MACE-MPA-0+D3(BJ) (machine-learned potential) predicts that GeO2 in I41/amd has a total energy with respect to the P6222 structure of -65.40 meV per atom.
LDA predicts that rutile tin dioxide has a total energy with respect to the P6222 structure of -625.4 meV per atom.
PBEsol+SOC gives tetragonal WSi2 in I4/mmm (remark: doubtful: it includes the strain energy of another functional's geometry) a total energy with respect to the P6222 structure of -71.31 meV per atom.
PBEsol predicts that zircon-type LuPO4 in I41/amd has a total energy with respect to the P6222 structure of -63.70 meV per atom.
PBEsol predicts that CO2 (carbon dioxide) in #152 has a total energy with respect to the P6222 structure of -156.8 meV per atom.
PBEsol gives SiSe2 (silicon diselenide) in #152 a total energy with respect to the P6222 structure of -136.8 meV per atom.
PBEsol gives quartz (silica) in #154 a total energy with respect to the P6222 structure of -5.44 meV per atom.
GFN1-xTB (tight binding) gives rutile titanium dioxide a total energy with respect to the P6222 structure of -118.0 meV per atom.